With rev-vdW-DF2//r2SCAN+rVV10, we obtain for the reaction Ru(tmm)(CO)3 → Ru(tmm)(CO)2* + CO (Ru(tmm)(CO)3 = tricarbonyl(trimethylenemethane)ruthenium) at a full inhibitor layer of benzotriazole (bound by benzotriazole + OH* → C6H4N3* + H2O; 2.1 per nm²) on amorphous SiO2 with 4.1×10¹⁴ OH/cm² (simulation cell cross-section 1.45 nm²) (remark: not checked against measurements; an unconfirmed saddle; one patch of a glass that a learned potential made; the slab has a lower form) a transition-state energy (relative to the separated reactants) of 1.55 eV, an activation barrier (from the adsorbed state) of 2.26 eV and a shift of the transition-state energy by the inhibitor (inhibited less uninhibited surface, each at its best site) of 0.47 eV.